Simulation summary

formula, system, method, remark, shortest Hf–O bond [Å], maximum Hf–O bond length [Å], interatomic distance of the Hf-F bond (substrate to adsorbate) [Å]
"hydroxylated monoclinic HfO2(-111), with 2.3 terminal OH and 2.3 bridging OH per nm²", "surface Hf atom (bonded to 6 O, and to F of the adsorbate; 1.5 Å below the adsorbate-free surface's top heavy atom; one of 2 alike) beside reacted F2 (split into 2 × F (on Hf)), coverage 0.76 per nm²", r²SCAN+rVV10, other products may be lower, 2.01, 2.30, 1.99